Calculated properties

r2SCAN meta-GGA run on O3W in P2_1/c, #14, H substitutional on O, on the 4e site with 2 W neighbours at a mean 1.91 Å finished: nearest-neighbour H–W distance, charge state +1 = 1.90 angstrom, H dopant offset from the lattice site at q = +1 = 0.13 angstrom